Calculated properties

crystal  symmetry  system  functional  result
Ni2Si  Pnma  Cr migration by the vacancy mechanism, on Ni's site, paired with a vacancy of Ni, axes b < a < c  r2SCAN  Bader charge on Cr at the saddle point 0.63 e; local magnetic moment on Cr in the transition state 2.43 μB; relaxation volume at the saddle point 2.7 Å³; d_min(Cr-Si) at the TS 2.30 Å; d_min(Cr-Ni) at the TS 2.54 Å
TiSi  Pnma  Cr migration by the interstitial mechanism, axes b < c < a  r2SCAN  Bader charge on Cr at the saddle point -0.22 e; local magnetic moment on Cr in the transition state 0.54 μB; relaxation volume at the saddle point 17.4 Å³; d_min(Cr-Ti) at the TS 1.84 Å; d_min(Cr-Si) at the TS 2.18 Å